With hybrid DFT (HSE06), we obtain for a chlorine atom occupying an oxygen lattice site in rutile GeO2 [#136] (charge state +1) (remark: rough, as an atom is too loosely held to be harmonic) a Cl–Ge stretching force constant for the nearest Ge atom of 9.7 eV/Å² and a bond-stretching force constant between chlorine and each of its 2nd to 3rd closest germanium atoms of 10.7 eV/Å².